PBEsol on rescaled r2SCAN geometries gives a neutral vacancy on the titanium sublattice in orthorhombic titanium monosilicide (Pnma) (Δμ_Ti = 0 relative to the pure element) (remark: not checked against measurements) a formation energy of 3.43 eV.
r²SCAN gives an interstitial O2 molecule in amorphous Ga2O3 (charge -1, as a superoxide ion, with O bonded to no metal, and O bonded to Ga at 1.93 Å) (remark: a learned potential made the glass) a O-O bond length of 1.322 Å, a highest harmonic wavenumber of the defect's atoms, with the host held of 1190 cm-1 and a mean Bader charge of that O of -0.38 e.
ωB97M-V//ωB97X-D3(BJ) gives the gas-phase dissociation Si(nBu)Cl2⁺ → SiCl2 + nBu⁺ (rearranged) (remark: not checked against measurements) a dissociation energy at 0 K of 2.11 eV.
rev-vdW-DF2 gives an antiparallel bilayer of HfS2 in AbC AcB stacking (under a vertical pressure of 2 GPa, sites lettered from the bottom, anions in capitals) (remark: not checked against measurements; sensitive to the choice of valence shells) an interlayer spacing between the facing atomic planes of 2.800 Å.
rev-vdW-DF2 gives bond cleavage in Mo(NH)I* yielding MoNI* and H* on the Mo/N-terminated (001) facet of β-phase Mo2N (remark: this method puts whole depositions too far uphill; the program warned about an electronic state) a reaction energy (each species adsorbed separately) of -0.06 eV.
HSE06-D3(BJ)//r2SCAN+rVV10 gives the reaction Ga-O-H* + Hf(NMe2)4 → Ga-O-Hf(NMe2)3* + HNMe2 (next cycle's ligand exchange; following O-H* + GaMe3 → O-GaMe2* + CH4 and then O-GaMe2* + H2O → O-GaMe(OH)* + CH4 and then O-GaMe(OH)* + H2O → O-Ga(OH)2* + CH4; the grafted Ga is bonded to one O and one OH of the surface) on α-cristobalite SiO2(101) with 4.9 Q3 silanols (single Si-OH) per nm² (1.63 nm² supercell) (remark: not checked against measurements; other bonds change too) a reaction energy (from the separated reactants to the separated products) of -1.31 eV, a reaction energy (from the separated reactants to the adsorbed products, before desorption) of -2.96 eV and a desorption energy of the gaseous product of 1.65 eV.
HSE06 on r2SCAN geometries gives Ge-doped InAs (F-43m, 5.6×10²⁰ cm⁻³, 3.12% of In sites substituted) (non-SOC calculation, ordered array of charge-neutral dopants, undoped r2SCAN+rVV10 cell parameters) (remark: not checked against measurements) a shift of the valence band edge on doping (aligned at the host's cores) of -0.039 eV, a spectral weight kept by the valence band edge of 99 %, a share of the valence band edge on Ge of 0.4 %, a shift of the conduction band edge on doping (aligned at the host's cores) of -0.198 eV, a spectral weight kept by the conduction band edge of 90 % and a share of the conduction band edge on Ge of 4.4 %.
r²SCAN predicts that an O atom (bonded to 2 In and 2 Zn at 1.98 to 2.26 Å) in amorphous phase of In-Ga-Zn-O with 3:1:2 cation stoichiometry (quenched sample no. 6, free of defects) (remark: such values missed their lab check; a learned potential made the glass) has a quadrupole coupling C_Q of ¹⁷O of -1.79 MHz and a field-gradient asymmetry η of 0.81.
transition-state theory on HSE06-D3(BJ)//r2SCAN+rVV10 gives the reaction Si-H* + TiI4 → Si-I* + TiHI3 on Si(100)-(2×1) with two H per dimer, one on each dimer atom (at a gas pressure of 10 Pa, in a 1.18 nm² simulation cell) (remark: r2SCAN+rVV10 missed its lab check on sticking probabilities) a Arrhenius activation energy of the reaction from the adsorbed state (250 °C) of 0.83 eV, a log10 of the rate constant of the reaction from the adsorbed state in s⁻¹ (250 °C) of 4.2, a log10 of the reverse rate constant in s⁻¹ (250 °C) of 7.8 and a log10 of the reaction probability per collision (250 °C) of -6.5.
RPBE ΔSCF on r2SCAN+rVV10 geometries predicts that a C atom (in C10H24MoN3; bonded to 3 H and C; one of 6 alike) of reacted Mo(NtBu)2(NMe2)2 (split into C10H24MoN3 (on Mo) and C2H6N (on Mo)) on bare Mo(110) (coverage 0.65 per nm²) (remark: its lab check passed, but had no case like this; other products may be lower) has a core-level C 1s binding energy (from the Fermi level, calibrated to one measured line) of 284.81 eV.
RPBE predicts that Ag on Co's site at the prismatic ⟨a⟩ edge dislocation in Co (P63/mmc) (Burgers vector 1/3⟨11-20⟩, line along [0001], glide plane (1-100), one defect per 8.2 Å of line) has a distance from Ag to its nearest atom (in the bulk) of 2.58 Å, a Löwdin charge of Ag (in the bulk) of 0.34 e and a Hirshfeld moment of Ag (in the bulk) of 0.04 μB.
r²SCAN gives Pb segregated at the Σ5 (310)[001] symmetric tilt grain boundary in fcc Cu (most energetically favourable site, 1 impurity atom per 0.81 nm²) a shortest Pb-Cu distance from the solute of 2.72 Å, a Bader charge of the Pb solute of 0.25 e and a Voronoi volume of the Pb solute of 15.7 Å³.
scalar-relativistic r2SCAN predicts that an isolated Ca⁰–Cd⁰ atom pair (lowest-lying state found, measured from the free-atom dissociation limit) (remark: not checked against measurements) has an interaction energy (2 Å apart) of 4.540 eV, an interaction energy (2.2 Å apart) of 2.521 eV, an interaction energy (2.4 Å apart) of 1.425 eV, an interaction energy (2.6 Å apart) of 0.826 eV, an interaction energy (2.8 Å apart) of 0.347 eV and an interaction energy (3 Å apart) of 0.077 eV.
scalar-relativistic CCSD(T) predicts that an isolated Ru⁰–Lu⁰ atom pair (energies in the center-of-mass system, classical scattering by the repulsive branch of the lowest state identified) (remark: not checked against measurements; less sure, as one determinant describes the pair poorly) has a momentum-transfer cross section (at 100 eV) of 4.59 Å² and a momentum-transfer cross section (at 300 eV) of 3.12 Å².
r2SCAN-D4 on a saddle from the learned potential OrbMol-v2 gives the gas-phase formation of Ta(SiH3)Cl4 and SiH3Cl from TaCl5 and Si2H6 by silylation (remark: not checked against measurements; DFT didn't confirm this saddle) a transition-state electronic energy relative to the separated reactants (singlet path) of 120.2 kJ/mol.
PBEsol on r2SCAN geometries predicts that a single interstitial Ir atom in a-Cu50Ta50 (relaxed from the largest voids, site-averaged) (remark: not checked against measurements; a learned potential made the glass) has a solution energy (against bulk Ir) of -0.49 eV.